Computed values

AlMgLuCaLi2N4 (P21/m, monoclinic) by r2SCAN → net magnetization 0.00 μB per atom
TaS (P-6m2) by r2SCAN → net magnetization 0.00 μB per atom
CaB2C2 (P4/mbm, tetragonal) by r2SCAN → net magnetization 0.00 μB per atom
IrReLaSi2 (I-4m2, tetragonal) by r2SCAN → net magnetization 0.00 μB per atom